RuCo in Pm-3m; WC; net magnetic moment 0.77 μB/atom
silver copper chloride Ag3Cu2Cl5 in No. 12, -3% biaxial strain in the (010) plane, other dimensions held; DFT-PBEsol; mean distance to the nearest neighbour 2.374 Å; shortest distance from Cl to its first shell of neighbours 2.249 Å; longest distance from Cl to its first shell of neighbours 2.703 Å
hexagonal close-packed Pd, +2.25% shear strain between [1-100] and [0001]; rev-vdW-DF2; lowest optical phonon at the zone centre (negative if imaginary) 72.26 cm⁻¹
SnSiO4 in No. 9; DFT-PBE; shortest distance from Si to its first shell of neighbours 1.624 Å; longest distance from Si to its first shell of neighbours 1.642 Å
lanthanum yttrium oxide LaYO3 in No. 156, +1.5% biaxial strain in the (10-10) plane; HSE06@PBE; computed band gap 5.87 eV
Ti2CoNiGe2 in Pmn21; DFT-PBE; lattice constant a 3.765 Å; lattice constant b 6.255 Å; lattice constant c 7.110 Å; density 7.112 g/cm³; mean distance to the nearest neighbour 2.449 Å; shortest distance from Co to its first shell of neighbours 2.361 Å
intermetallic Ir2Pd in No. 139, -4.5% uniaxial strain along [001]; DFT (LDA) (remark: without LO-TO splitting); highest zone-center phonon frequency 231 cm-1
In2GaAlO6 in Cm, +2.4% uniaxial strain along [100]; HSE06@PBE; computed band gap 2.83 eV